Calculated properties

- Ni3W [I4/mmm]: MEAM (force field) (remark: without LO-TO splitting) top zone-centre optical mode 318 cm-1
- PdNa2H4 [I4/mmm]: DFT (LDA) (remark: doubtful: it includes the strain energy of another functional's geometry) enthalpy of formation -0.3 eV/atom
- MgZn2Te3 [Cmc21], (010) surface, 11.4 Å film: BLYP CBM depth below vacuum 3.1 eV
- SrSbS2I [P21/m], (010) face, 7.9 Å thick film: hybrid DFT (HSE06) CBM depth below vacuum 2.8 eV
- Zn6S3Se2Te [Cm], neutral native Te interstitial, 36-site supercell: hybrid DFT (HSE06) computed maximum gap around the Fermi energy 1.889 eV, computed electronic gap between occupied and empty levels 1.889 eV
- Al2GaIn4N7 [Cm], Pb-on-In substitution (site 1 of 4), 1 out of 8: MACE-MPA-0 (machine-learned potential) substitutional energy 1.7 eV
- Ni2CuMn5Ca4As8 [Fmm2]: DFT (r2SCAN) density 5.336 g/cc, average nearest-neighbor distance 2.577 angstrom, a 8.618 angstrom, b 9.076 angstrom, cell parameter along the c axis 19.34 angstrom, mean bond length at the Cu site for 4-fold coordination 2.471 angstrom
- In6AuSr2 [P-3m1]: HSE12s density of electronic states g(E) within roughly 0.4 eV on either side of the Fermi level 0.460 states/eV per atom
- MnP-type PdSi [Pnma], Mn substituting for Pd, 1 in 16: hybrid DFT (HSE06) density of electronic states g(E) within roughly 0.4 eV on either side of the Fermi level 0.211 states/eV per atom
- SnGe2Te3 [P3m1], neutral O interstitial, 24-atom cell, from the pure elements: hybrid DFT (HSE06) (remark: doubtful: it includes the strain energy of another functional's geometry) formation energy E_f -0.3 eV
- Hf2Se3 [P-31c], neutral native Hf interstitial, 40-atom host supercell, Hf-rich regime: hybrid DFT (HSE06) (remark: doubtful: it includes the strain energy of another functional's geometry) formation energy E_f 1.1 eV
- AlPt4La2Si3 [C222], Pb-on-Si substitution (4-fold site), 1 out of 9: DFT (r2SCAN) a 6.114 angstrom, b 6.128 angstrom, cell parameter along the c axis 10.15 angstrom, mean dopant–neighbour distance over the 4 closest atoms 2.746 angstrom, volume change per atom 2.547 %
- K2Se5 [C2/m], (110) face, 12.3 Å thick film: hybrid DFT (HSE06) CBM depth below vacuum 1.8 eV
- Cs3Rb2AuBi2 [R-3m]: PET-OMat-S (machine-learned potential) B0 11 GPa
- Hf3TiS2Se6 [C2], sheet, 2 layers: HSE06+D3 average nearest-neighbor distance 2.540 angstrom, vertical distance between the top and bottom atoms 9.495 angstrom, mean layer spacing 6.300 angstrom
- SiP [R3m], ultrathin sheet, 4-layer: r2SCAN+D3(BJ) electron effective mass m* 0.25 mₑ
- Ni2Fe3Mn2 [C2/m], (100) face, 14.8 Å thick film: DFT (PBEsol) (remark: not the ground state; doubtful) vacuum work function 4.6 eV
- SnHgCu2Se2Te2 [Fmm2], neutral Se on the Te site, vs. pure elements, 32 atoms/cell: hybrid DFT (HSE06) (remark: doubtful: it includes the strain energy of another functional's geometry) formation energy E_f -0.3 eV
- zinc-blende CdS [F-43m], Ni substituting for Cd, 1 in 16: optB86b-vdW total spin moment ms of the cell 1.998 μ_B, maximum local spin moment 1.216 μ_B
- Hg4CdS2Se3 [Imm2], (010) face, 8.5 Å thick film: DFT (PBEsol) computed E_gap 0.7 eV
- Al5Ni2 [C2/c], (001) face, 16.5 Å thick film: DFT (r2SCAN) vacuum work function 4.5 eV
- CoFe3P4 [Pm], Ni-on-Co substitution, 1 out of 4: DFT (r2SCAN) (remark: doubtful) density of electronic states g(E) within roughly 0.4 eV on either side of the Fermi level 0.321 states/eV per atom, total spin moment ms of the cell 3.433 μ_B, maximum local spin moment 1.234 μ_B
- Ta8Ge5 [R-3m], Si substituting for Ge (12-fold site), 1 in 10: DFT (r2SCAN) a 5.585 angstrom, cell parameter along the c axis 25.79 angstrom, mean dopant–neighbour distance over the 12 closest atoms 2.757 angstrom, volume change per atom -0.533 %
- In2CuMn [P4/mmm]: HISS (remark: doubtful: it relaxed to a cell whose proportions differ from the given one's by over 8%) density of electronic states g(E) within roughly 0.4 eV on either side of the Fermi level 0.325 states/eV per atom, spin polarization around the Fermi energy -20.22 %, isotropic shear modulus μ (Hill approximation) 14.44 GPa, isotropic Young's modulus in the Voigt–Reuss–Hill (VRH) scheme 40.21 GPa, second-order elastic constant C11 109.6 GPa, second-order elastic constant C12 48.87 GPa